Simulation summary

r2SCAN meta-GGA run on molybdenum (Mo) in Im-3m, cleavage fracture along a (100) sheet of F_i defects, F coverage 2.52 atoms nm⁻² or 1 per 4 primitive 1×1 cells, no net cell charge, cleavage through a 1.58 Å interlayer gap, F on the relaxed free surface after separation (remark: r2SCAN probably overstates the clean faces' magnetism) finished: work function (of the face with F) = 4.4 eV